First-principles data

Formula, Symmetry, System, Functional, Remark, Result
GaSb0.978N0.022, F-43m, random alloy, r2SCAN+rVV10, -, cell volume per atom 27.9 Å³/atom
cubic Li2Mg2NO9P3, "P213, cubic", "F_O center, at (0.01, 0.89, 0.21) on the 12b Wyckoff position", r2SCAN with HSE06 band edges, -, (-1/+1) thermodynamic transition level above the valence band edge 4.25 eV; (-1/+1) thermodynamic transition level below the conduction band edge 3.21 eV
triclinic AgBiP2S6, "P-1, triclinic", "V_P center, site multiplicity 2, Wyckoff letter i, coordinates 0.06, 0.39, 0.93", r2SCAN+rVV10 with HSE06 band edges, further charges may be stable, (-1/+1) thermodynamic transition level above the valence band edge 1.02 eV; (-1/+1) thermodynamic transition level below the conduction band edge 0.89 eV; (-3/-1) thermodynamic transition level above the valence band edge 1.75 eV; (-3/-1) thermodynamic transition level below the conduction band edge 0.17 eV
ZnGa2GeN4, I-42m, "Ni on Zn's site, in equilibrium with the phases into which the crystal would decompose", r2SCAN with HSE06 band edges, further charges may be stable, charge-state +2 formation energy (E_F at the VB maximum) 2.48 eV; charge-state +1 formation energy (E_F at the VB maximum) 1.56 eV; charge-state 0 formation energy (E_F at the VB maximum) 2.66 eV; charge-state -1 formation energy (E_F at the VB maximum) 5.82 eV
1:2 ordered perovskite Ba3MgO9Ta2, -, "K_Ba center, Wyckoff position 2d (1/3, 2/3, 0.34)", HSE06 hybrid DFT, further charges may be stable, (-1/+1) thermodynamic transition level above the valence band edge 0.40 eV; (-1/+1) thermodynamic transition level below the conduction band edge 4.45 eV
beta-I2Pt, "P21/c, monoclinic", "(100)-oriented surface, I-terminated, with Pt, I and I beneath, from the bulk band edges", HSE06 hybrid DFT, -, ionization energy 6.10 eV
TeZn, -, Al_Zn–V_Zn pair, HSE06 hybrid DFT, shallow levels aren't counted, most positive stable charge state 0 e; lowest stable net charge -1 e
GaN, -, F_N–Sn_Ga pair, HSE06 hybrid DFT, shallow levels aren't counted, most positive stable charge state 3 e; lowest stable net charge 1 e
tetragonal Cd3Te4Zn, "I-42m, tetragonal", "(110)-oriented surface, CdZnTe2-terminated, with Te beneath, from the bulk band edges", HSE06 hybrid DFT, -, ionization energy 5.74 eV
tetragonal BCo2, "I4/mcm, tetragonal", Al at infinite dilution, r2SCAN meta-GGA, it replaces Co, solution energy at the solubility limit 0.54 eV; volume change 1.9 Å³ per solute atom
rhombohedral O15Rh5Sr6, "R32, rhombohedral", "(21-31)-oriented surface, terminated by O (out of RhO2), with Sr (out of SrO), a half layer of O, Rh, SrO, RhO, 2 O and RhO2 beneath, from the bulk band edges", r2SCAN meta-GGA, -, ionization energy 4.02 eV
3C-CSi, -, "migration of the Pt interstitial, charge state 0", RPA+ on HSE06's orbitals, this method missed its lab check, migration energy E_m for 3D transport 2.26 eV